{"compound": "Ba₄Au₃", "system": "thin film exposing the (101̄1) face, about 9 Å thick, with Ca for the outermost Ba", "method": "HSE", "density of states within about 0.2 eV of the Fermi level [states/eV per atom]": 0.757}
{"compound": "CoNi₂Zn", "space_group": "R3̄m", "system": "(101̄0) facet, 4.3 Å film", "method": "SevenNet-l3i5 (machine-learned potential)", "surface energy [J/m2]": 1.59}
{"compound": "LaFeF₆", "space_group": "Fm3̄m", "system": "(001) facet, 4.3 Å film", "method": "HSE", "mean distance to the nearest neighbour [Å]": 1.978, "distance between the film's outermost nuclei [Å]": 3.621, "shortest distance between two atoms [Å]": 1.811}
{"compound": "ScTa₄Fe₅", "space_group": "P4/mmm", "system": "(110) facet, 8.6 Å film", "method": "HSE", "remark": "doubtful", "work function [eV]": 4.36}